[MS2] W2Mo2S5Se3, atomically thin sheet, +3.6% uniaxial strain in its plane, at right angles to a shortest lattice vector (remark: doubtful): ionisation energy = 5.42 eV
[DFT-PBE] InSbSeTe2, atomically thin sheet (remark: doubtful): ionisation energy = 5.57 eV
[HSE06@PBE] In4Te2SeS, atomically thin sheet, +1.5% uniaxial strain along a shortest lattice vector, other dimensions held (remark: doubtful): ionisation energy = 5.71 eV
[PBE0@PBE] GaSe, sheet, +0.8% biaxial strain in its plane: ionisation energy = 6.65 eV